Task: estimate the HSE12s result for Mo<sub>2</sub>CrRuN<sub>4</sub> [No. 156] (P3m1 ordering, 9% unlike pairs) (remark: doubtful: it includes the strain energy of another functional's geometry).
Answer: energy relative to the P-3m1 ordering with 18% unlike pairs 229.9 meV per atom